Simulation summary

DFT (r2SCAN) gives hexagonal Mg14AlSb in No. 187 a mass per unit volume of 2.30 g cm⁻³, a formation energy ΔE_cp relative to the most competing phases of 59 meV/atom, an E_coh of 1.90 eV per atom and a D(E_F) of 0.34 per eV per atom.
r²SCAN+rVV10 predicts that monoclinic Ag2Zn(SCN)4 in No. 15 has a mass per unit volume of 3.03 g cm⁻³, a formation energy ΔE_cp relative to the most competing phases of 276 meV/atom and an E_coh of 4.59 eV per atom.
DFT (PBEsol) gives CuPt5S8 in F-43m a mass per unit volume of 8.81 g cm⁻³ and a D(E_F) of 0.39 per eV per atom.
DFT (r2SCAN) gives triclinic Ba4AuSn11O16 in No. 1 a mass per unit volume of 6.08 g cm⁻³, a formation energy ΔE_cp relative to the most competing phases of 162 meV/atom, an E_coh of 4.64 eV per atom and a D(E_F) of 0.15 per eV per atom.
r²SCAN+rVV10 predicts that orthorhombic silicon diselenide in No. 43 (spin polarisation off) has a mass per unit volume of 3.74 g cm⁻³ and an E_coh of 3.90 eV per atom. Experimentally, SiSe2 (phase not stated) has a density of 3.665 g/cm³ and a cohesive energy of 3.61 eV per atom (heats of formation).
r²SCAN+rVV10 predicts that Ba3Au3Zn in C2/m has a mass per unit volume of 8.31 g cm⁻³, a formation energy ΔE_cp relative to the most competing phases of 16 meV/atom, an E_coh of 3.49 eV per atom and a D(E_F) of 0.63 per eV per atom.
DFT (PBEsol) predicts that monoclinic La8Zn7C8Sb in No. 8 has a mass per unit volume of 6.26 g cm⁻³, a formation energy ΔE_cp relative to the most competing phases of 62 meV/atom and a D(E_F) of 0.70 per eV per atom.
r²SCAN+U gives CaMnTi2O6 in R3 a mass per unit volume of 4.15 g cm⁻³ and a formation energy ΔE_cp relative to the most competing phases of 23 meV/atom.
DFT (r2SCAN) predicts that orthorhombic SrLa2O4 in No. 62 has a mass per unit volume of 6.11 g cm⁻³, a formation energy ΔE_cp relative to the most competing phases of 43 meV/atom and an E_coh of 6.44 eV per atom.
DFT (r2SCAN) predicts that orthorhombic La3Pd2Al9 in No. 71 has a mass per unit volume of 5.07 g cm⁻³, a formation energy ΔE_cp relative to the most competing phases of 45 meV/atom, an E_coh of 4.37 eV per atom and a D(E_F) of 0.33 per eV per atom.
r²SCAN+rVV10 gives tetragonal La2ZnBi4 in No. 115 a mass per unit volume of 9.20 g cm⁻³, a formation energy ΔE_cp relative to the most competing phases of -8 meV/atom, an E_coh of 3.68 eV per atom and a D(E_F) of 0.32 per eV per atom.
DFT (r2SCAN) predicts that triclinic HgGe2O5 in No. 2 has a mass per unit volume of 7.54 g cm⁻³, a formation energy ΔE_cp relative to the most competing phases of 38 meV/atom and an E_coh of 4.23 eV per atom.
r²SCAN+rVV10 predicts that rhombohedral Ge3As2Se6 in No. 166 has a mass per unit volume of 5.67 g cm⁻³, a formation energy ΔE_cp relative to the most competing phases of 112 meV/atom and an E_coh of 3.27 eV per atom.
DFT (r2SCAN) gives trigonal Na2Sn2Ge2O7 in No. 147 a mass per unit volume of 4.62 g cm⁻³, a formation energy ΔE_cp relative to the most competing phases of -7 meV/atom and an E_coh of 4.53 eV per atom.
DFT (r2SCAN) gives tetragonal BaTiN2 in No. 129 a mass per unit volume of 5.55 g cm⁻³, a formation energy ΔE_cp relative to the most competing phases of -117 meV/atom and an E_coh of 5.60 eV per atom.
DFT (r2SCAN) gives trigonal TaVC in No. 156 a mass per unit volume of 10.92 g cm⁻³, a formation energy ΔE_cp relative to the most competing phases of 58 meV/atom, an E_coh of 7.32 eV per atom and a D(E_F) of 0.30 per eV per atom.